DFT results

CoNiSi4 (space group Pmmn) by DFT-LDA (remark: doubtful: it includes the strain energy of another functional's geometry) => E$_f$ -0.58 eV atom⁻¹
Li2Sn5 (space group P4/mbm), (100) surface, 5.1 Å film by RPBE => density of states within about 0.2 eV of the Fermi energy 0.430 states/eV per atom
wurtzite SiGe (space group P6$_3$mc), As$_{Ge}$, 25% As-doped by GGA-PBEsol => computed HOMO-LUMO gap 0.000 eV
ZrO2 (space group P42/nmc), (100) surface, 7.2 Å film by GGA-PBEsol => IP 6.08 eV